Li3Rh (space group P6/mmm) was studied in r2SCAN+D4, where its current spin polarization P (majority minus minority) equals 36 %, its v_F (rms) equals 7.03 10⁵ m/s, its lowest plasma frequency ω_p along any direction equals 3.91 eV, its maximum Drude plasma frequency equals 6.97 eV, its resistivity–mean free path product equals 14.3 10⁻¹⁶ Ω m² and its (ρλ)_min (best transport axis) equals 8.6 10⁻¹⁶ Ω m².
Within r²SCAN, TcAs (space group P6̄2c) is found to have a current spin polarization P (majority minus minority) of 0.0 %, a lowest plasma frequency ω_p along any direction of 1.66 eV, a highest Drude plasma frequency along any direction of 2.31 eV, a resistivity–mean free path product of 34.5 10⁻¹⁶ Ω m², a (ρλ)_min (best transport axis) of 22.3 10⁻¹⁶ Ω m² and a ρλ along the worst axis of 47.6 10⁻¹⁶ Ω m².
ReGa₃ (space group Cmmm) was studied in PBE, where its current spin polarization P (majority minus minority) equals 0.0 %.
SrCuPF (space group P4/nmm) was studied in r²SCAN, where its current spin polarization P (majority minus minority) equals 0.0 %, its lowest plasma frequency ω_p along any direction equals 0.29 eV, its highest Drude plasma frequency along any direction equals 4.36 eV, its resistivity–mean free path product equals 20.0 10⁻¹⁶ Ω m², its (ρλ)_min (best transport axis) equals 13.4 10⁻¹⁶ Ω m² and its v_F (rms) equals 5.09 10⁵ m/s.
Within r²SCAN, Y₂Pd₆B (space group P4/mmm) is found to have a current spin polarization P (majority minus minority) of 0.0 %, a lowest plasma frequency ω_p along any direction of 1.87 eV, a highest Drude plasma frequency along any direction of 3.49 eV, a resistivity–mean free path product of 22.1 10⁻¹⁶ Ω m², a (ρλ)_min (best transport axis) of 17.0 10⁻¹⁶ Ω m² and a ρλ along the worst axis of 54.7 10⁻¹⁶ Ω m².
Within r²SCAN, YAuSi (space group P6₃/mmc) is found to have a current spin polarization P (majority minus minority) of 0.0 %, a lowest plasma frequency ω_p along any direction of 3.05 eV, a highest Drude plasma frequency along any direction of 3.81 eV, a resistivity–mean free path product of 21.1 10⁻¹⁶ Ω m², a (ρλ)_min (best transport axis) of 20.5 10⁻¹⁶ Ω m² and a ρλ along the worst axis of 21.4 10⁻¹⁶ Ω m².
Within r2SCAN+rVV10, SrCaPd10H (space group Cmmm) is found to have a current spin polarization P (majority minus minority) of 0.0 %, a v_F (rms) of 3.19 10⁵ m/s, a lowest plasma frequency ω_p along any direction of 3.29 eV, a resistivity–mean free path product of 12.7 10⁻¹⁶ Ω m², a (ρλ)_min (best transport axis) of 9.3 10⁻¹⁶ Ω m² and a ρλ along the worst axis of 17.0 10⁻¹⁶ Ω m².
La₃Ni₄As₄O₂ (space group I4/mmm) was studied in r²SCAN, where its current spin polarization P (majority minus minority) equals 0.0 %, its lowest plasma frequency ω_p along any direction equals 0.38 eV, its highest Drude plasma frequency along any direction equals 4.20 eV, its resistivity–mean free path product equals 19.2 10⁻¹⁶ Ω m², its (ρλ)_min (best transport axis) equals 12.9 10⁻¹⁶ Ω m² and its v_F (rms) equals 4.42 10⁵ m/s.
Pt₇Cu₂AgAlO₂ (space group R3m) was studied in r2SCAN+rVV10, where its current spin polarization P (majority minus minority) equals 0.0 %, its v_F (rms) equals 4.07 10⁵ m/s, its lowest plasma frequency ω_p along any direction equals 0.42 eV, its resistivity–mean free path product equals 8.7 10⁻¹⁶ Ω m², its (ρλ)_min (best transport axis) equals 5.8 10⁻¹⁶ Ω m² and its ρλ along the worst axis equals 669.5 10⁻¹⁶ Ω m².
Ta3WBC3 (space group Cmcm) was studied in r2SCAN+rVV10, where its current spin polarization P (majority minus minority) equals 0.0 %, its v_F (rms) equals 7.84 10⁵ m/s, its lowest plasma frequency ω_p along any direction equals 2.27 eV, its resistivity–mean free path product equals 12.9 10⁻¹⁶ Ω m², its (ρλ)_min (best transport axis) equals 9.1 10⁻¹⁶ Ω m² and its ρλ along the worst axis equals 56.8 10⁻¹⁶ Ω m².
NiTe (space group R-3m) was studied in r2SCAN+rVV10, where its current spin polarization P (majority minus minority) equals 0.0 %, its v_F (rms) equals 6.69 10⁵ m/s, its lowest plasma frequency ω_p along any direction equals 4.32 eV, its resistivity–mean free path product equals 11.2 10⁻¹⁶ Ω m², its (ρλ)_min (best transport axis) equals 9.4 10⁻¹⁶ Ω m² and its ρλ along the worst axis equals 18.0 10⁻¹⁶ Ω m².
Within r²SCAN, LuIrSi (space group Pnma) is found to have a current spin polarization P (majority minus minority) of 0.0 %, a lowest plasma frequency ω_p along any direction of 1.95 eV, a highest Drude plasma frequency along any direction of 2.85 eV, a resistivity–mean free path product of 31.6 10⁻¹⁶ Ω m², a (ρλ)_min (best transport axis) of 24.7 10⁻¹⁶ Ω m² and a ρλ along the worst axis of 44.9 10⁻¹⁶ Ω m².